Computed values

At the DFT-r2SCAN level, a Zn atom (with a share of the trapped electrons; neighbours O at 1.96, 2.09 and 2.34 Å; nearest metal Zn at 2.49 Å; 2.47 Å from the defect) at interstitial H (charge -1; as a hydroxyl; nearest metals Ga at 2.4 Å, Zn at 2.5 Å, Zn at 2.5 Å, Zn at 2.9 Å and Ga at 3.1 Å) in low-density non-crystalline InGaZnO4 (mass density 5.53 g/cm³) (remark: not checked against measurements; a learned potential made the glass; it may ionize in a larger cell; metals trap two of the electrons, and in HSE06 such forms are almost never as stable as charge +1; includes a lasting rearrangement of the glass; without the cell's charged background, about 0.2 eV higher per unit of positive charge; with the core hole its sign may differ) shows an initial-state chemical shift of the Zn 1s binding energy from its mean in the defect-free film of 0.57 eV and a Zn 1s binding energy shift without final-state effects, relative to the same atom in the absence of the defect of 0.88 eV.